DFT results

the reaction CH3CH(CH3)OH* → CH3CH(CH3)O* + H* on Ir(111) precovered with 2.5 Me-amd per nm², 1.61 nm² cell, Me-amd: N,N'-dimethylacetamidinate by optB88-vdW//rev-vdW-DF2 (remark: the same calculation in rev-vdW-DF2 missed its lab check on clean surfaces' barriers; any barrier to entering the layer is left out) → transition-state energy referenced to the vapor-phase reactant -0.19 eV
the reaction Al(N(CH3)2)3* → Al(N(CH3)2)2* + N(CH3)2* on Al-terminated θ-CuAl2(001) precovered with 1.1 iPr-amd per nm², 1.83 nm² cell, iPr-amd: N,N'-diisopropylacetamidinate by optB88-vdW//rev-vdW-DF2 (remark: the same calculation in rev-vdW-DF2 missed its lab check on clean surfaces' barriers) → transition-state energy referenced to the vapor-phase reactant -1.78 eV, ΔETS relative to the clean surface (gas-phase reference for both) 0.17 eV
cleavage of SiHCl₃* into SiCl₃* + H* on a Mo₃Si(110) slab terminated by Si and pre-covered by 3.0 CO per nm², periodic surface cell of 1.35 square nanometres by RPBE//rev-vdW-DF2 (remark: any barrier to entering the layer is left out) → transition-state energy referenced to the vapor-phase reactant 0.52 eV
SiH₃CH₃* → CH₃* + SiH₃* on silicon-terminated tetragonal WSi₂(112) with 18.5 preadsorbed W/nm², periodic surface cell of 1.24 square nanometres by rev-vdW-DF2 (remark: this method missed its lab check on clean surfaces' barriers; the layer is metastable; only an estimate, as no saddle converged; further bonds break past the saddle) → transition-state energy referenced to the vapor-phase reactant -2.80 eV